First-principles data

formula  symmetry  case  method  ionization potential [eV]
BaPdSnSe$_4$  #140  (100) surface plane  DFT (r2SCAN)  5.5
Zn4PdO6  C2/m  (110) surface  DFT (r2SCAN)  6.0
BiAlO$_3$  #54  (010) surface plane  DFT (r2SCAN)  4.9
Ca$_2$Bi$_2$O$_7$  #152  (10$\bar{1}$0) surface plane  DFT (r2SCAN)  5.3
Ca$_6$HgSn$_2$Te$_9$  #162  (0001) surface plane  DFT (r2SCAN)  5.1
CsInO$_2$  #122  (101) surface plane  DFT (r2SCAN)  3.5
magnesium molybdate  #2  (001) surface plane  DFT (r2SCAN)  7.9
HfSn$_2$S$_6$  #162  (0001) surface plane  r²SCAN+rVV10  7.0
CdIn3GeN5  P21  (10-2) surface  DFT (r2SCAN)  5.2
Li$_4$CuGaSe$_4$  #11  (100) surface plane  DFT (r2SCAN)  4.3
CuTe$_2$I  #14  (001) surface plane  r²SCAN+D4  5.4
ordered CdTe$_{0.75}$Se$_{0.25}$  #121  (102) surface plane  DFT (r2SCAN)  5.6